## Cs2Zn2S3 (cesium zinc sulfide) (space group C2/m)
hybrid DFT (HSE06) results
calculated E_g^dir: 3.06 eV
calculated band gap including spin-orbit coupling: 3.04 eV

## BaYb2CoO5 (barium ytterbium cobalt oxide) (space group Pnma)
hybrid DFT (HSE06) results
calculated E_g^dir: 3.39 eV

## AgTaO2(SeO3) (space group Pbcm)
DFT (r2SCAN) results
calculated E_g^dir: 2.50 eV
calculated band gap including spin-orbit coupling: 2.42 eV

## C8H14CaCl2N6O4 (space group P-1)
hybrid DFT (HSE06) results
calculated E_g^dir: 4.91 eV
calculated band gap including spin-orbit coupling: 4.87 eV